r2SCAN meta-GGA run on La4Pt [I4/m], zinc substituting for platinum (ZnPt), 1 in 5 finished: density of states within about 0.4 eV of the Fermi level = 1.236 states/eV per atom
r2SCAN+D3(BJ) run on Pt3ZrTeSe7 [P3m1] (remark: doubtful: the average over energy may be far from the value at the Fermi level itself, and can even change the other way) finished: density of states within about 0.4 eV of the Fermi level = 0.214 states/eV per atom
r2SCAN meta-GGA run on AuSbSn3 [P1], neutral oxygen at an interstitial site (O_i), 30-atom cell finished: density of states within about 0.4 eV of the Fermi level = 0.406 states/eV per atom
HSE06 hybrid DFT run on LaAl3Si [I4mm], neutral La vacancy, 25-atom cell finished: density of states within about 0.4 eV of the Fermi level = 0.353 states/eV per atom
HSE06 hybrid DFT run on B2Rh3Y [P6/mmm] finished: density of states within about 0.4 eV of the Fermi level = 0.307 states/eV per atom
DFT-LDA run on Mg4Pd3In [P4/mmm], Al substituting for Mg, 1 in 16 finished: density of states within about 0.4 eV of the Fermi level = 0.332 states/eV per atom
r2SCAN+SOC run on Cu3La2MgZn4 [P-4m2], neutral vacancy on the copper sublattice (VCu) (8-fold site), 30-atom cell (remark: doubtful: the cells may differ in a second way, such as a distortion that only some of them made, so their differences needn't come from the stated change) finished: density of states within about 0.4 eV of the Fermi level = 0.665 states/eV per atom
DFT (PBEsol) run on AgInScY [F-43m], neutral vacancy on the silver sublattice (VAg), 32-atom cell finished: density of states within about 0.4 eV of the Fermi level = 0.896 states/eV per atom
optB86b-vdW run on Mg4N8Nb3Zr [R-3m], neutral zirconium antisite on the magnesium site (ZrMg) (site 1 of 2), 32-atom cell finished: density of states within about 0.4 eV of the Fermi level = 0.331 states/eV per atom
DFT (PBEsol) run on C4SiTaTi6 [P-6m2], niobium substituting for tantalum (NbTa), 1 in 4 finished: density of states within about 0.4 eV of the Fermi level = 0.449 states/eV per atom
HSE06 hybrid DFT run on Zr2Ni12Si7 [P-3], Zn substituting for Si (6-fold site), 1 in 14 (remark: doubtful: the average over energy may be far from the value at the Fermi level itself, and can even change the other way) finished: density of states within about 0.4 eV of the Fermi level = 0.284 states/eV per atom
r2SCAN meta-GGA run on TiSbTe [C2/m], neutral Ti-on-Te antisite, 30-atom cell (remark: doubtful: the average over energy may be far from the value at the Fermi level itself, and can even change the other way) finished: density of states within about 0.4 eV of the Fermi level = 0.429 states/eV per atom
optB88-vdW run on Ba2PdSr [Immm], cadmium substituting for palladium (CdPd), 20% Cd finished: density of states within about 0.4 eV of the Fermi level = 0.851 states/eV per atom
DFT (PBEsol) run on Ti3MnFe2 [P4/mmm], Ni substituting for Mn, 1 in 4 finished: density of states within about 0.4 eV of the Fermi level = 0.559 states/eV per atom, net spin moment of the cell = 0.000 μB, largest spin moment on one atom = 0.000 μB
BEEF-vdW run on Ti5Ge3 [P-31m], Sb substituting for Ge, 1 in 18 finished: density of states within about 0.4 eV of the Fermi level = 0.818 states/eV per atom
HSE06 hybrid DFT run on B2 PdAl [Pm-3m], Ga substituting for Al, 1 in 16 finished: density of states within about 0.4 eV of the Fermi level = 0.283 states/eV per atom